crystal; symmetry; case; theory; result
Al2In3P4Sb; No. 44; +0.8% [100] uniaxial strain; hybrid DFT (HSE06); "lattice parameter a 4.159 Å; b lattice parameter 4.151 Å; unit cell dimension c 29.20 Å; mass density 4.244 g/cm^3; mean nearest-neighbour distance 2.495 Å; shortest In nearest-neighbour distance 2.552 Å"
ordered Mg0.5Zn0.5Sc; No. 65; -; DFT (r2SCAN); "lattice parameter a 4.758 Å; b lattice parameter 4.763 Å; unit cell dimension c 7.396 Å; mass density 3.558 g/cm^3; mean nearest-neighbour distance 2.948 Å; Mg–neighbour distance averaged over the 14 closest atoms 3.297 Å"